ordered Ga0.25Al0.75P in P-43m, point defect O_P, alloy with ordered site occupancies by DD-RSH-CAM -> nearest-neighbour distance d_NN of O (neighbour: Al), charge +1 1.92 Å, O off-site displacement, q = +1 0.50 Å, nearest-neighbour distance d_NN of O (neighbour: Al), charge 0 1.89 Å, O off-site displacement, q = 0 0.64 Å, nearest-neighbour distance d_NN of O (neighbour: Al), charge -1 1.84 Å, O off-site displacement, q = -1 0.84 Å